rev-vdW-DF2 predicts that CH3NH on the Si-terminated (111) surface of CoSi2 has an adsorbate net charge from Bader charge analysis of -0.61 e, a work-function difference between the surface with and without the adsorbate, one adsorbate per 1.12 nm² of -0.62 eV and a highest harmonic wavenumber of the adsorbate of 3336 cm^-1.
HISS gives an O vacancy with 2 N in place of 2 O beside it near the interface of amorphous Al2O3 on amorphous In3GaZn2O8 (0.4 Å into the amorphous Al2O3 from interface 1) (remark: one site in one model; the same calculation in HSE06 missed its lab check) a thermodynamic transition level ε(+1/0) relative to the valence band maximum of amorphous In3GaZn2O8 of 2.13 eV.
HISS predicts that the Ta interstitial (Ta_i) in monoclinic HfO2 (overall spin moment 0 μB when the defect charge is +5, 1 μB when it is +4) (remark: the same atoms are lower as another defect; an unsure charge correction; such values missed their lab check) has an E_rel (q = +5, from the q = +4 geometry) of 1.00 eV, a Huang-Rhys parameter for charge state +5, from the relaxed geometry of charge state +4 of 23, an effective mode energy in charge state +5, one-dimensional +5/+4 configuration coordinate of 36 meV, an E_rel (q = +4, from the q = +5 geometry) of 1.03 eV, a Huang-Rhys parameter for charge state +4, from the relaxed geometry of charge state +5 of 24 and an effective mode energy in charge state +4, one-dimensional +5/+4 configuration coordinate of 37 meV.
LAK + Boltzmann transport with a constant mean free path gives TiOsSi (titanium osmium silicide) (Ima2, no. 46) (crystal structure from r2SCAN, cell edges c, a, b in order of increasing length) (remark: the same calculation in r2SCAN missed its lab check; so anisotropic that a polycrystal's value can lie far from the mean) an apparent carrier conc. n_Hall at 295 K (from magnitude of avg. RH) of 4.49 ×10²² cm⁻³ and a μ_Hall/ℓ (T = 295 K, MFP ℓ in nm) of 0.356 cm² V⁻¹ s⁻¹.
HSE06 at r²SCAN's lattice predicts that substitutional S neighboring the O interstitial (S_Si–O_i) in diamond cubic Si (Fd-3m, no. 227) (q = +1, point group C1) has an average O–Si bond length (2 bonds of the defect O, 64-site supercell, single k-point) of 1.616 Å and an average S–Si bond length (2 bonds of the defect S, 64-site supercell, single k-point) of 2.275 Å.
DD-RSH-CAM gives the K interstitial (K_i) in ZrO2 (zirconium oxide) (P4_2/nmc, no. 137) (remark: a lower state may be missing; the carriers may be the host's own; a further charge may be stable; this method missed its lab check) a most positive stable charge of 1 e and a lowest stable charge state of 0.00 e.
ωB97M-V//ωB97X-D3(BJ) gives the gas-phase ion-pair formation e⁻ + Nb(OEt)2 → Nb(OEt)⁺ + OEt⁻ + e⁻ (remark: not checked against measurements) a thermochemical threshold at 0 K of 9.52 eV.
r²SCAN+rVV10 predicts that polar orthorhombic (Pca21) ZrO2 with Ca on 3.12% of the cation sites and compensating vacancies on 1.56% of the O sites ((001) film at -3% biaxial strain, one quasi-random Zr31CaO63 cell, single domain, axis 1 the long one and 3 along the polarization as counted from fluorite) (remark: not checked against measurements) has a stiffness matrix element C44 of 88 GPa, a stiffness matrix element C55 of 95 GPa and a stiffness matrix element C66 of 138 GPa.
GGA-PBEsol gives N atoms randomly occupying interstitial sites in intermetallic Al3Sc (Pm-3m, no. 221) (5.8 defects per 100 lattice sites) a smallest nearest-neighbour separation between nitrogen atoms of 2.87 Å, a shortest N–Sc distance of 2.11 Å, a shortest N–Al distance of 1.97 Å, a smallest nearest-neighbour separation between scandium atoms of 3.80 Å, a shortest Sc–Al distance of 2.76 Å and a smallest nearest-neighbour separation between aluminum atoms of 2.80 Å.
RPBE//r²SCAN+rVV10 gives the etch step HF(g) → F (on 1 W) + H (on 1 O) (HF splitting its H-F bond, starting over W and O) on W(110), with half a layer of O in threefold hollows (2×1) (1.13 nm^2 surface supercell) (remark: not checked against measurements) an activation energy Ea, referenced to the adsorbed state of 0.10 eV, an ETS − E_separated reactants of 0.16 eV, a reverse barrier of 0.44 eV and a maximum energy climb along the reaction path, from any state to a later one of 0.16 eV.
r²SCAN-D4/SMD//B3LYP-D4 predicts that the Si–H bond-breaking reaction of SiH2(GeH3)–H, a cluster model for SiGe, with HF2⁻(aq) (1 M etchant, 3 more waters treated explicitly, associative channel) (remark: this method missed its lab check) has a Gibbs free energy barrier at 25 °C (largest rise from the reactants or any preceding minimum) of 62.5 kJ/mol and a log10 of the reaction rate per bond in 1/s from the Eyring equation at 25 °C with 1 M etchant of 1.8.
r2SCAN meta-GGA gives Zn hopping between interstitial positions in HfN (hafnium nitride) (Fm-3m, no. 225) a Q_Bader(Zn), lowest-energy state of -1.11 e, a Zn magnetic moment in the lowest-energy configuration of 0.0 μ_B, a defect relaxation volume in the ground state of 22.8 Å^3, a minimum Zn-N distance in the ground state of 1.85 Å and a minimum Zn-Hf distance in the ground state of 2.39 Å.
ωB97M-V/C-PCM//B3LYP-D4 gives the Si–O bond-breaking reaction of the HF2⁻ anion with the aluminum silicate cluster Si(OH)3-OAl(OH)2(H2O) in water (1 M etchant, 3 more waters treated explicitly, associative channel) (remark: this method missed its lab check; the metal has fewer neighbors than in many solids, so may react far more easily than its film; the metal may hold too few waters; forms with a further bridge, which can be much lower, were left out) a Gibbs free energy barrier at 25 °C (largest rise from the reactants or any preceding minimum) of 49.7 kJ/mol and a log10 of the reaction rate per bond in 1/s from the Eyring equation at 25 °C with 1 M etchant of 4.1.
PBE0-D3(BJ)//ωB97X-D3(BJ) gives gaseous WHF2⁻ (triplet, anion of: difluorohydridotungsten) (remark: the singlet is spin-contaminated, so the true gap may differ much; a ground state's spin is unsure) an electronic energy of the singlet state with respect to the triplet state of 0.08 eV.
PBE0-D3(BJ)//ωB97X-D3(BJ) predicts that the gas-phase dissociation CHF2CHF2 → CHF2 + CHF2 (parent molecule: 1,1,2,2-tetrafluoroethane) (remark: not checked against measurements) has a ΔE_diss(0 K) of 3.79 eV.
HSE06-D3(BJ)//r²SCAN+rVV10 predicts that the reaction Ru(PhEt)(Et-chd) → Ru(PhEt)* + Et-chd (with further changes of bonds; Ru(PhEt)(Et-chd) = (1-ethyl-1,4-cyclohexadiene)(ethylbenzene)ruthenium) on a-SiO2 slab with 4.1 surface OH per nm² (simulation cell cross-section 1.45 nm²) (remark: not checked against measurements; one patch of a glass that a learned potential made; other bonds change too; the slab has a lower form) has a reaction energy from the separated reactants to the separated products of 0.71 eV.